Computed values

- HfNiGe [Pnma]: HSE06 theoretical electronic band gap 0.00 eV
- sodium lutetium selenide NaLuSe2 [R-3m, #166]: sX-LDA theoretical electronic band gap 2.47 eV
- Ba2Sc2O2Te3 [C2/m, #12]: HSE06 theoretical electronic band gap 1.85 eV
- hafnium zirconium vanadium selenide HfZrV2Se8 [C2/m, #12], freestanding sheet, 1 layer: r2SCAN+D3(BJ) theoretical electronic band gap 0.00 eV
- Pt8Sn [I4/mmm], (100) surface, 8.4 Å film: optB88-vdW theoretical electronic band gap 0.00 eV
- aluminum gallium boride Al3GaB8 [Fmmm, #69]: HSE06 theoretical electronic band gap 0.00 eV
- Rb5H3Cl2 [C2/m, #12]: r2SCAN+D4 theoretical electronic band gap 3.55 eV
- intermetallic Zr8Sn, (110) thin film, about 14 Å thick ({100} on the underlying cubic axes), with Sc for the outermost Zr: PBEsol theoretical electronic band gap 0.00 eV
- ZnP2 [Pna21], (100) surface, 18.4 Å film: HISS theoretical electronic band gap 2.44 eV; vs experimental value: bulk ZnP2 (β, monoclinic): band gap = 1.6 eV (single crystal, exciton series limit, exciton absorption series)
- scandium indium gallium nitride ScIn3GaN5 [R3m, #160]: AM05 theoretical electronic band gap 0.59 eV
- GeO2 (germanium dioxide) [Pnma, #62]: r2SCAN (remark: doubtful: it relaxed to a cell whose proportions differ from the given one's by over 8%) theoretical electronic band gap 3.61 eV; vs experimental value: GeO2 (amorphous): optical gap = 5.63 eV
- manganese cadmium aluminum oxide MnCdAl4O8 [F-43m, #216]: SCAN theoretical electronic band gap 2.40 eV
- ScSiSe3 [R-3, #148], freestanding sheet, 2 layers: HSE06+D3(BJ) theoretical electronic band gap 2.13 eV
- intermetallic WMoIrAg, (001) thin film, about 10 Å thick (on the ordered crystal's own axes), with Ta for the outermost Mo: rev-vdW-DF2 theoretical electronic band gap 0.00 eV
- indium telluride In2Te [Cmcm, #63], (1 0 0) facet, 4.3 Å film: r2SCAN+SOC theoretical electronic band gap 0.00 eV
- RuB (ruthenium monoboride) [I41md, #109]: rMS-RPBEl theoretical electronic band gap 0.00 eV
- MgGa2Se2Te2 [P1, #1]: r2SCAN theoretical electronic band gap 2.03 eV
- InAlPSb(11-20) [P3m1, #156], 4.2 Å film: PBEsol theoretical electronic band gap 1.62 eV
- In4AsP3S8Se8 [C2, #5]: HSE06 theoretical electronic band gap 2.60 eV
- Ca2MnO4 (dicalcium manganate), (010) thin film, about 14 Å thick (on the ordered crystal's own axes), with Pb for the outermost Ca: HSEsol theoretical electronic band gap 2.26 eV
- intermetallic Ba4Zn2In(10-11) [R-3m, #166], 14.6 Å film: BEEF-vdW theoretical electronic band gap 0.00 eV
- In2Al2AsSb3(0 1 0) [P1, #1], 6.6 Å film: HSE12s theoretical electronic band gap 0.60 eV
- In2Ga2TeSe2S [Pm, #6]: r2SCANh theoretical electronic band gap 1.35 eV
- intermetallic La2Ni2Ga [C2/c, #15]: HSE06 theoretical electronic band gap 0.00 eV
- zirconium cobalt germanide ZrCo4Ge6 [I-42m, #121], (0 0 1) facet, 12.8 Å film: HISS theoretical electronic band gap 0.00 eV
- intermetallic WCo8 [I4/mmm, #139]: HSE06 theoretical electronic band gap 0.00 eV
- WMoGe2Si2(0 1 0) [Amm2, #38], 4.6 Å film: r2SCAN+SOC theoretical electronic band gap 0.00 eV
- intermetallic BaPt2Al2(1 0 1) [I4/mmm, #139], 8.0 Å film: HSE06 theoretical electronic band gap 0.00 eV
- scandium chromium telluride ScCr2Te4 [C2/m, #12], (0 0 1) facet, 6.1 Å film: TASK theoretical electronic band gap 0.00 eV
- CaLaAuZn [F-43m]: HISS+SOC theoretical electronic band gap 0.00 eV
- intermetallic Ta4Ru5Zn(1 1 0) [P4/mmm, #123], 6.7 Å film: r2SCAN theoretical electronic band gap 0.00 eV
- calcium chromium niobium oxide Ca2CrNbO6 [P21/c, #14], (0 1 0) facet, 8.2 Å film: HSE12 (remark: not the ground state) theoretical electronic band gap 3.62 eV